First-principles data

P21/c HfO2 with 9.38% of the cations replaced by Sc and 9.38% by P, zero external stress, random alloy modelled by one Hf26Sc3P3O64 SQS by r2SCAN+rVV10 -> density 8.970 g/cm³, effective polar phonon frequency 351 cm-1
P21/c Hf0.5Zr0.5O2 co-doped with 12.5% Al and 6.25% Ge on the cation sublattice, charge-compensated by vacancies on 3.12% of O sites, zero external stress, random alloy modelled by one Hf13Zr13Al4Ge2O62 SQS by r2SCAN+rVV10 -> density 7.300 g/cm³, effective polar phonon frequency 329 cm-1
Al3V with an amorphous structure, rapidly cooled from the liquid state by GGA-PBEsol (remark: a learned potential made the glass) -> density 3.53 g/cm³, volume change from the I4/mmm crystal with as many atoms (uncertain by 0.5 points or more) 7.6 %
palladium silicide (space group P-62m, #189), random distribution of Pd on the Si sublattice, defect-to-lattice-site ratio 3.2:100, corresponding to 10% of the silicon positions by GGA-PBEsol (remark: many defects may have changed form on relaxing) -> density 9.77 g/cm³, volume change from the perfect crystal with as many sites (uncertain by 0.5 points or more) 1.4 %